Simulation summary

At the TPSS level, Y2GeSe (R-3m) shows a calculated energy gap of 0.0 eV.